| crystal | symmetry | theory | result |
|---|---|---|---|
| Sc₂GaAlS₆ | R3 | PBEsol | ΔHf -1.34 eV per atom |
| AlCu | Pm-3m | LDA | DOS near EF (about ±0.2 eV) 0.299 states/eV per atom; average Fermi velocity 9.117 10⁵ m/s |
| ZnLa₄HgSe₈ | I-4 | r2SCAN0 | calculated minimum direct energy gap 3.127 eV |
| Ni₈CN | Fm-3m | PBE | net spin moment 0.27 μ_B/atom |